Computed values

With r2SCAN+rVV10 on rev-vdW-DF2 geometries, we obtain for an ordered monolayer of the amine C10H6F17N (R-NH2 → RNH2*, R = 1H,1H,2H,2H-perfluorodecyl) on clean Rh(111) single-crystal surface (1-molecule cell, 2.68 molecules/nm²) (remark: this kind of calculation missed its lab check; such changes were mostly too negative) a change in work function after coating (Δφ) of -1.42 eV.

With BEEF-vdW on rev-vdW-DF2 geometries, we obtain for an ordered monolayer of the amine C6H7N (R-NH2 → RNH2*, R = phenyl) on clean Pt(111) single-crystal surface (2-molecule cell, 4.28 molecules/nm²) (remark: this kind of calculation missed its lab check; such changes were mostly too negative; not every molecule is bonded to the surface) a change in work function after coating (Δφ) of -1.93 eV.

With optB88-vdW on rev-vdW-DF2 geometries, we obtain for an ordered monolayer of the carboxylic acid C7H6O2 (R-COOH → RCOO* + H*, R = phenyl, H* on a surface anion) on bare rutile TiO2(110) (2.61 molecules per nm², 1 per cell) (remark: this kind of calculation missed its lab check; sensitive to the slab's thickness; such changes were mostly too negative) a coating-induced vacuum level shift without band bending of -1.83 eV.

Calculations on an ordered monolayer of the amine C18H39N (R-NH2 → RNH2*, R = octadecyl) on bare CoSi2(111), ending in a Si-Co-Si trilayer (4.1 molecules per nm², 2 per cell) with r2SCAN+rVV10 on rev-vdW-DF2 geometries (remark: this kind of calculation missed its lab check; such changes were mostly too negative; not every molecule is bonded to the surface) yield a change in work function after coating (Δφ) of -2.52 eV.

Calculations on an ordered monolayer of the thiol C10H5F17S (R-SH → RS* + H*, R = 1H,1H,2H,2H-perfluorodecyl, H* on a surface anion) on uncoated AlN(10-10) substrate (2-molecule cell, 2.59 molecules/nm²) with optB88-vdW on rev-vdW-DF2 geometries (remark: this kind of calculation missed its lab check; such changes were mostly too negative; a packing with broken molecules is lower, so the layer may not last) yield a coating-induced vacuum level shift without band bending of -0.04 eV.

Calculations on an ordered monolayer of the phosphonic acid C6H7O3P (R-PO(OH)2 → RPO3H* + H*, R = phenyl, H* on a surface anion) on clean rutile SnO2 (110) surface (2-molecule cell, 4.66 molecules/nm²) with rev-vdW-DF2 (remark: this kind of calculation missed its lab check; sensitive to the slab's thickness; such changes were mostly too negative; not every molecule is bonded to the surface; protons moved, so the layer isn't quite the equation's product) yield a coating-induced vacuum level shift without band bending of -2.41 eV.

Calculations on an ordered monolayer of the carboxylic acid C5H10O2 (R-COOH → RCOO* + ½ H2, R = butyl) on clean Al(111) single-crystal surface (2-molecule cell, 4.15 molecules/nm²) with r2SCAN+rVV10 on rev-vdW-DF2 geometries (remark: this kind of calculation missed its lab check; such changes were mostly too negative; a thicker slab binds a little more weakly) yield a change in work function after coating (Δφ) of -1.77 eV.

With BEEF-vdW on rev-vdW-DF2 geometries, we obtain for an ordered monolayer of the carboxylic acid C7H6O2 (R-COOH → RCOO* + H*, R = phenyl, H* on a surface anion) on clean β-Ga2O3 (010) surface (1-molecule cell, 1.46 molecules/nm²) (remark: this kind of calculation missed its lab check; such changes were mostly too negative) a coating-induced vacuum level shift without band bending of -1.46 eV.

With BEEF-vdW on rev-vdW-DF2 geometries, we obtain for an ordered monolayer of the alcohol C12H26O (R-OH → RO* + H*, R = dodecyl, H* on a surface anion) on bare tetragonal SrTiO3(001), SrO-ended (1-molecule cell, 3.3 molecules/nm²) (remark: this kind of calculation missed its lab check; such changes were mostly too negative) a coating-induced vacuum level shift without band bending of 1.31 eV.

Calculations on an ordered monolayer of the thiol C11H24S (R-SH → RS* + ½ H2, R = undecyl) on clean Ta(110) single-crystal surface (1-molecule cell, 4.35 molecules/nm²) with rev-vdW-DF2 (remark: this kind of calculation missed its lab check; such changes were mostly too negative) yield a change in work function after coating (Δφ) of -2.36 eV.

With optB88-vdW on rev-vdW-DF2 geometries, we obtain for an ordered monolayer of the sulfonic acid C4H10O3S (R-SO3H → RSO3* + ½ H2, R = butyl) on bare Ag(111) (4.63 molecules per nm², 1 per cell) (remark: this kind of calculation missed its lab check; such changes were mostly too negative; noisy by about 0.05 eV) a change in work function after coating (Δφ) of -1.13 eV.

Calculations on an ordered monolayer of the phosphonic acid C4H11O3P (R-PO(OH)2 → RPO3H* + ½ H2, R = butyl) on bare NiAl(110) (4.33 molecules per nm², 1 per cell) with r2SCAN+rVV10 on rev-vdW-DF2 geometries (remark: this kind of calculation missed its lab check; such changes were mostly too negative) yield a change in work function after coating (Δφ) of -2.03 eV.